Calculated properties

Within r²SCAN+rVV10, initially bare Ir(111), after adsorbing 1.3 H per nm² (0.76 nm² cell) (remark: from a provisional projection) is found to have a mean ICOHP for H-Ir pairs where the added H binds to 1 Ir of -3.76 eV and a mean H-Ir bond order (ICOBI) for added H bonded to 1 Ir of 0.62.
One triplet O2 molecule in non-crystalline SiBCN with 8 atom % H (represented by Si₂₈B₂₄N₅₄C₈H₁₀) (lowest-energy site in one cell, centered 3 Å from the nearest atom of the pristine glass, shortest contact O–H 2.60 Å) was studied in PBE0-D3(BJ) on r²SCAN+rVV10 geometries (remark: not checked against measurements; the glass is a bond-switching model; the search can miss sites where the gas takes an electron or reacts), where its E(host + dissolved gas) − E(host) − E(free gas) equals -0.25 eV.
Within transition-state theory on RPBE//r²SCAN+rVV10, the reaction Mo(CO)6 → Mo(CO)5* + CO (neutral ligand's displacement) on hydroxylated α-cristobalite SiO₂(101) with 4.9 single silanols per nm² (A = 1.63 nm² per surface cell) (remark: not checked against measurements) is found to have a log10 of the rate in s⁻¹ per unoccupied site for gas-phase reactant at 1 Torr crossing the barrier at 100 °C of -24.1, a log10 of the rate in s⁻¹ per unoccupied site for gas-phase reactant at 1 Torr crossing the barrier at 200 °C of -18.8, a log10 of the rate in s⁻¹ per unoccupied site for gas-phase reactant at 1 Torr crossing the barrier at 300 °C of -15.3 and a log10 of the rate in s⁻¹ per unoccupied site for gas-phase reactant at 1 Torr crossing the barrier at 400 °C of -12.8.
Within HISS, fluorine interstitial defect in amorphous In-Ga-Zn oxide of metal composition In:Ga:Zn = 1:1:2 (site of a three-coordinate fluoride anion at charge -1, F bound to two Zn atoms at 2.00 and 2.14 Å and one Ga at 2.10 Å, Fermi energy at the conduction band edge, with respect to ½F₂) (remark: a learned potential made the glass; not checked against measurements; one site in one model; includes a lasting rearrangement of the glass) is found to have a charged-state formation energy (q = -1) of -3.48 eV.
Within r2SCAN, boron on Si sites in the tetragonal MoSi₂(110) / Ta-terminated WC-type TaN(0001) coincidence interface (one impurity atom per 0.71 nm², near-coincidence match of 4:9 surface cells, in-plane rotation 0.1°, misfit accommodated by straining TaN 2.8% and 2.5%) (remark: not checked against measurements; an idealized interface, with no sites tried inside the TaN) is found to have an E_seg,min (from a substitutional site in bulk MoSi₂, negative if bound) of -1.15 eV.
Within scalar-relativistic r²SCAN, a pair of neutral Ge and W atoms in vacuum (screened-to-unscreened ratio of the internuclear potential, for the lowest state found) (remark: not checked against measurements) is found to have a screening function at an interatomic distance of 0.35 Å of 0.0841, a screening function at an interatomic distance of 0.4 Å of 0.0651, a screening function at an interatomic distance of 0.45 Å of 0.0514, a screening function at an interatomic distance of 0.5 Å of 0.0411, a screening function at an interatomic distance of 0.6 Å of 0.0260 and a screening function at an interatomic distance of 0.7 Å of 0.0166.
atomic Cl adsorbed on N-terminated ε-TaN(10-11) was studied in r²SCAN+rVV10//rev-vdW-DF2 (remark: the same calculation in rev-vdW-DF2 missed its lab check), where its chemisorption or physisorption energy (negative if bound) equals -4.95 eV and its ΔE_form (ref. HCl(g) and H₂(g)) equals -2.68 eV.
Within optB88-vdW//rev-vdW-DF2, CH₃CH₂I* dissociation to CH₂CH₂I* + H* at the (110) surface of molybdenum (remark: the same calculation in rev-vdW-DF2 missed its lab check; the path may rise further; only an estimate, as no saddle converged; further bonds break past the saddle; the top lies below the separated reactants or products) is found to have a forward barrier Ea,fwd, referenced to the adsorbed reactant of 0.08 eV and an energy of the activated complex relative to the reactant in the gas phase of -1.33 eV.
hexagonal MoTe₂ (2H, P63/mmc) with 12.5% Nb occupancy of the Mo site (1.6×10²¹ Nb atoms/cm³) (layered bulk crystal, periodic neutral dopants, pristine r2SCAN+rVV10 cell, no SOC) was studied in LAK on r²SCAN+rVV10 geometries (remark: not checked against measurements; the sampled k-points may miss some valleys), where its depth of the Fermi level below the VBM (pristine host, same hole density, compensating jellium) equals 0.226 eV.
Within optB88-vdW//rev-vdW-DF2, CH₃C* → CH₂C* + H* on Si-terminated HfSi(210) (b < c < a) (remark: the same calculation in rev-vdW-DF2 missed its lab check) is found to have a forward barrier Ea,fwd, referenced to the adsorbed reactant of 0.61 eV.
Within r²SCAN-D4//ωB97X-D3(BJ), the gas-phase dissociation Zr(OMe)2 → Zr(OMe) + OCH3 (remark: not checked against measurements; a ground state's spin is unsure) is found to have a bond cleavage energy at 0 K of 4.87 eV.
A gallium vacancy in GaN (gallium nitride) (charge 0, spin 3/2, about C3v symmetry, nucleus: Ga with 4 N at 1.92 to 1.95 Å, 1.92 Å from the atom with the most spin, mean of 3 alike) was studied in PBEsol on HSE06 geometries, where its nuclear quadrupole coupling constant (NQCC) of gallium-69 equals -7.58 MHz and its Voronoi atomic spin population ρ equals 0.001 electrons.
Within LAK on r²SCAN geometries, an O atom (neighbours Ga at 1.88 Å (which has 4 O), Zn at 2.02 Å (4 O), Zn at 2.18 Å (6 O), In at 2.23 Å (5 O); 3.04 Å from the defect) at an O vacancy (charge +1; the missing O was bonded to 2 In and 1 Ga; nearest metals In at 2.0 Å, Ga at 2.0 Å, In at 2.7 Å, Ga at 2.9 Å and Zn at 3.3 Å) in low-density amorphous structure of InGaZnO₄ at 5.53 grams per cubic centimetre (remark: a learned potential made the glass; this form is never the stable one in HSE06) is found to have a l = 0 component of the spin population in the atom's PAW augmentation sphere of 0.004 electrons and a p-projected spin density integrated over the atomic PAW sphere of 0.082 electrons.
Within ωB97M-V//ωB97X-D3(BJ), the gas-phase dissociative electron attachment e⁻ + WO2(OH)2 → WO2(OH) + OH⁻ (remark: not checked against measurements) is found to have a minimum energy thermochemically required for the reaction at 0 K of 3.37 eV.
The reaction Ru(tmm)(CO)3 → Ru(tmm)(CO)2* + CO (Ru(tmm)(CO)3 = tricarbonyl(trimethylenemethane)ruthenium) at a full inhibitor layer of trimethoxy(propyl)silane (bound by Si(nPr)(OMe)3 + H* → SiC5H13O2* + CH4O; 1.8 per nm²) on TiN(111) surface with a full O monolayer at bulk-continuation N sites, one in three O present as O-H (A = 1.62 nm² per cell) was studied in rev-vdW-DF2//r²SCAN+rVV10 (remark: not checked against measurements), where its energy of the adsorbed products relative to the separated reactants equals 1.87 eV.
an adlayer of atomic O on Al/Rh-terminated RhAl(110) (1.01 nm² cell) was studied in rev-vdW-DF2 (remark: not checked against measurements; the surface itself rearranges; at best metastable in rev-vdW-DF2; may be far too high, as forms that rebuild the surface were set aside), where its ΔEf per adsorbate at 15.8 nm^-2 vs. O₂(g), mean equals -2.55 eV.
Within HSE06 on r²SCAN geometries, an In atom (bonded to 6 O; 3.99 Å from the defect) at an O vacancy (charge +2; the missing O was bonded to 1 In, 2 Ga and 1 Zn; nearest metals Zn at 2.0 Å, In at 2.1 Å, Ga at 2.2 Å, Ga at 2.3 Å and In at 3.7 Å) in amorphous In-Ga-Zn-O (In:Ga:Zn = 3:1:2) (remark: such values missed their lab check, which had only other elements; a learned potential made the glass; includes a lasting rearrangement of the glass) is found to have a ¹¹⁵In NQCC (C_Q) of -160 MHz.
Within RPBE, P substituting for Sc at the Σ11 (113)[1-10] symmetric tilt grain boundary in L12 Al3Sc (GB solute coverage = 0.9 atoms nm⁻²) (remark: not checked against measurements) is found to have a segregation energy at the most favorable site relative to the corresponding bulk Al₃Sc site, negative if segregating of -1.28 eV.
Within scalar-relativistic CCSD(T), a pair of neutral Mg and Ta atoms in vacuum (lowest electronic state found, head-on collision, vs. center-of-mass energy) (remark: not checked against measurements; lacks spin-orbit coupling, which matters here; less sure, as one determinant describes the pair poorly) is found to have a closest-approach distance at 1 eV of 2.260 Å.
Within transition-state theory on r²SCAN+rVV10, the reaction SiH2Cl2(g) → SiH2Cl* + Cl* (dissociative adsorption; the two halves go to facing atoms of two dimer rows) at whichever two nearby dimer atoms give the lowest path (bare Si and bare Si) on biaxially strained (+3.0%) clean Si(001)-(2×1) (A = 2.51 nm² per surface cell) (remark: this method missed its lab check on barriers; a bare dimer is flat rather than buckled in some state; a barrierless path may exist; on this stretched face a flat dimer may be lower) is found to have a log10 of the rate in s⁻¹ per unoccupied site for gas-phase reactant at 1 Torr crossing the barrier at 400 °C of 4.2, a log10 of the rate in s⁻¹ per unoccupied site for gas-phase reactant at 1 Torr crossing the barrier at 600 °C of 3.7, a log10 of the rate in s⁻¹ per unoccupied site for gas-phase reactant at 1 Torr crossing the barrier at 800 °C of 3.4 and a log10 of the rate in s⁻¹ per unoccupied site for gas-phase reactant at 1 Torr crossing the barrier at 1000 °C of 3.2.
A Si atom (bonded to 3 H, and to O of the surface) of intact adsorbed SiH4 on surface-hydroxylated m-HfO₂(1̄11) (2.3 OH_t and 2.3 OH_br per nm²) (at a coverage of 0.76/nm²) was studied in r²SCAN+rVV10, where its shortest Si–H bond length equals 1.47 Å, its length of the longest silicon–hydrogen bond equals 1.61 Å, its adsorbate–substrate bond distance d(Si–O) equals 1.71 Å and its height relative to the topmost heavy atom of the surface before adsorption equals 0.5 Å.
Within r2SCAN, polar orthorhombic (Pca21) ZrO2 with Te on 3.12% of the cation sites (stress-free, one quasi-random Zr31TeO64 cell, single domain, axis 1 the long one and 3 along the polarization as counted from fluorite) (remark: not checked against measurements) is found to have a piezoelectric tensor component e33 of -1.26 C/m², a piezoelectric tensor component e31 of -1.88 C/m², a piezoelectric tensor component e32 of -1.70 C/m², a piezoelectric tensor component e15 of -0.30 C/m² and a piezoelectric tensor component e24 of 0.73 C/m².
AlF-covered Al-terminated Al₃Ta(110) (in-plane cell area 1.4 nm²) was studied in optB88-vdW//rev-vdW-DF2 (remark: not checked against measurements; at best metastable in rev-vdW-DF2), where its ΔE_ads per adsorbate (mean, 8.6 nm^-2, negative = exothermic) equals -1.73 eV and its ΔE_ads per adsorbate (mean, 12.9 nm^-2, negative = exothermic) equals -1.64 eV.
Within CCSD(T)//ωB97X-D3(BJ), the gas-phase ion-pair formation e⁻ + Si2HCl5 → Si(SiCl3)Cl2⁺ + H⁻ + e⁻ (parent molecule: pentachlorodisilane) (remark: not checked against measurements) is found to have a minimum energy thermochemically required for the reaction at 0 K of 10.59 eV.